Simulation summary

crystal, symmetry, case, theory, compression modulus [GPa], expt.
intermetallic PdRh3, Pm-3m, -, PET-OMAD-S (machine-learned potential), 267, -
AlBN2, P-4m2, -, DFT-PBEsol, 267, -
rock-salt barium monoselenide, -, -, DFT-PBEsol, 40, bulk modulus = 41.5 GPa
B1 scandium monoantimonide, -, -, DFT-PBEsol, 72, bulk modulus = 58 GPa
SrGaSnH, P3m1, +0.8% biaxial strain in the (0001) plane, DFT-PBEsol, 42, -
antiperovskite potassium auride oxide, -, under biaxial strain of -1.5% in the (001) plane, DFT-PBEsol, 24, -
cadmium mercury sulfide CdHgS2, R3m, -, PET-OMAD-S (machine-learned potential), 60, -
intermetallic TaMo3, P4/mmm, -, PET-OMAD-S (machine-learned potential), 239, -
palladium, -, -, PET-OMAD-S (machine-learned potential), 206, "bulk modulus = 180.8 GPa (298 K, isothermal)"
cesium potassium bromide CsK3Br4, Pm-3m, -, PET-OMAD-S (machine-learned potential), 13, -
intermetallic MoCoAgCu, F-43m, -, PET-OMat-S (machine-learned potential), 169, -
magnesium bismuth arsenide Mg3BiAs, C2/m, -, DFT-PBEsol, 45, -